Calculated properties

gas-phase proton-transfer reaction HfF4 + PH3 → Hf(PH2)F3 + HF by ωB97X-D3(BJ) => Hf–P internuclear separation for the new bond in the first-listed product 2.57 angstrom, Mayer's bond order for the new hafnium-phosphorus bond in the first-listed product 1.04, Hirshfeld charge of Hf in the first product 0.90 e, length of the newly formed H–F bond in the second product 0.93 angstrom, Mayer bond order of the second product's new hydrogen–fluorine bond 0.97